Simulation summary

When Ni6 Pt1 Zn2 (100) (C2/m, No. 12) (15.1 Å film) is calculated with HISS, the density of states within about 0.2 eV of the Fermi level is 0.187 states/eV per atom, the spin polarisation near the Fermi level is -2.99 % and the largest spin moment on one atom is 0.998 μB.

We ran vdW-DF3-opt2 on the (101) surface of Ta3Al2 (P4/mbm) (10.8 Å film) (remark: doubtful: it includes the strain energy of another functional's geometry) and found that its surface energy is 2.76 J/m².

We ran PBEsol on a neutral Zn vacancy (4-fold site) in Sr2Pd2Zn3 (C2/m) (28-atom cell, from the pure elements) and found that its defect formation energy is 1.53 eV.

We ran HSE06 on a neutral zirconium vacancy (site 1 of 3) in C1 Hf2 N5 Zr4 (Pmmm, No. 47) (48-atom cell, from the pure elements) (remark: doubtful: it includes the strain energy of another functional's geometry) and found that its defect formation energy is 4.25 eV.

We ran HSE06 on a germanium-for-tin substitution (site 1 of 3) in F5 O1 Sn2 (C2/m, No. 12) (12.5% Ge) and found that its calculated widest gap near the Fermi level is 3.552 eV and its calculated gap between filled and empty levels is 3.552 eV.

We ran PBEsol on Ca1 Cu2 Si1 (11-20) (R-3m, No. 166) (4.1 Å film) and found that its work function is 3.85 eV.

When a nickel-for-cobalt substitution (site 3 of 3) in Al6 Co5 Ru1 (Cmmm, No. 65) (10% Ni) is calculated with mBEEF, the density of states within about 0.4 eV of the Fermi level is 0.318 states/eV per atom.

When BeCd2O3 (Cmc21) is calculated with SevenNet-l3i5 (machine-learned potential), the bulk modulus is 123 GPa.